With r²SCAN+rVV10, we obtain for a regular Si-O bond near the interface of HfO2/SiO2 on Si0.75Ge0.25(001) strained to Si (0.5 Å into the amorphous SiO2 from interface 1, the upper (001) face of Si0.75Ge0.25 against SiO2, total charge 0, reaction: Si-O + NH3 → Si-NH2 + H-O) (remark: one path at one site in one model; not checked against measurements) an IS energy referenced to the separated reactants, neutral site and gas-phase NH$_{3}$ of -2.13 eV and an energy of the transition state with respect to the neutral site plus free NH$_{3}$ of 0.98 eV.
Calculations on Ta on Hf's site in HfZrO4 (P-1) (an ordered alloy) with r2SCAN yield a r$_{min}$(Ta–O), charge state q = 0 of 2.01 Å, a displacement of Ta from the lattice site in charge state 0 of 0.03 Å, a r$_{min}$(Ta–O), charge state q = -1 of 2.07 Å and a displacement of Ta from the lattice site in charge state -1 of 0.06 Å.
With LAK on r²SCAN geometries, we obtain for a Zn atom (bonded to 5 O; 3.41 Å from the defect) at an O vacancy (charge 0; the missing O was bonded to 1 Ga and 3 Zn; nearest metals Ga at 1.6 Å, Zn at 1.6 Å, Zn at 1.9 Å, Zn at 2.5 Å and Zn at 3.3 Å) in amorphous 1:3:6 indium-gallium-zinc oxide (remark: such values missed their lab check; a learned potential made the glass) a ⁶⁷Zn NQCC (C_Q) of 15.6 MHz.
Calculations on Co-for-Mo substitution in a freestanding 2H-phase MoS$_{2}$ monolayer with HSE06 (remark: a hybrid suits the metal reservoir poorly; not checked against measurements) yield a formation energy for charge state q = 0, with μ_Co from hexagonal close-packed Co and μ_Mo from body-centered cubic Mo of 4.47 eV.
Calculations on the reaction Ti(N(CH3)2)2Cl2* → Ti(N(CH3)2)Cl2* + N(CH3)2* on Si-terminated C54-TiSi2(111) with harmonic transition-state theory on rev-vdW-DF2 (remark: this method missed its lab check on barriers) yield a log10(k$_{1}$/s⁻¹), forward step, T = 200 °C of 10.2, a log10(k$_{1}$/s⁻¹), forward step, T = 300 °C of 10.8, a log10(k$_{1}$/s⁻¹), forward step, T = 400 °C of 11.2, a log10(k$_{rev}$/s⁻¹) at 300 °C, per site at unit coverages of 9.1 and a log₁₀ of the surface reaction probability per collision from the gas phase at 300 °C of 0.0.
Calculations on the Σ3 (22-1)/(001)[1-10] asymmetric tilt grain boundary in bcc Mo with r2SCAN yield a radius of the largest interstitial hole, to the nearest nucleus of 2.11 Å.
With r²SCAN+rVV10, we obtain for the reaction HCl(g) → Cl(surface) + 1/2 H2(g) on initially clean Pd(110) after adsorption of 7.0 Cl atoms per nm² (0.86 nm² cell) (remark: this method missed its lab check; its electronic state is in doubt; r2SCAN+rVV10's magnetism here may be an artefact) a mean energy of reaction for building up this coverage from zero of -1.04 eV.
Calculations on gaseous [Hf(NEtMe)4]2 with PBE0-D3(BJ) yield a molecular dipole moment of 0.00 D, an orbital energy of the HOMO of -5.26 eV, a theoretical H-L gap of 4.98 eV, a zero-point energy (ZPE) of 2321.3 kJ/mol, a S°_298 of 1146 J/(mol K) and a harmonic wavenumber of the strongest infrared band of 2963 cm-1.
With r²SCAN on r²SCAN+rVV10 geometries, we obtain for 2H-MoSe2 (P63/mmc) with As on 1% of the Se sites (3.2×10²⁰ cm⁻³) (bulk layered crystal, periodic array of neutral dopants, at the undoped r2SCAN+rVV10 lattice, no spin-orbit coupling) (remark: not checked against measurements) an E$_{VBM}$ − E$_{F}$ of the pure host at equal hole concentration with a homogeneous compensating background charge of 0.179 eV.
With one-shot HSE06 on r²SCAN+rVV10 orbitals and geometries, we obtain for a freestanding ZrO$_{2}$ membrane with (100) faces and 4 cation layers, derived from the monoclinic P21/c polymorph (bare) (remark: not checked against measurements; the k-mesh can miss a band edge) an electron affinity (EA) based on the bulk conduction band edge, averaged over the top and bottom surfaces of 3.20 eV.
Calculations on H2O adsorbed on fluorinated α-Al2O3(0001), with 15.3 bridging F per nm² (coverage 0.73 per nm², intact) with r²SCAN+rVV10 yield a net QTAIM charge of the adsorbate of 0.02 e and an adsorption-induced vacuum level shift of -0.24 eV.
With RPBE, we obtain for Cu(100) with a quarter monolayer of Cl (remark: the added element's arrangement is assumed) a work function Φ of 4.92 eV.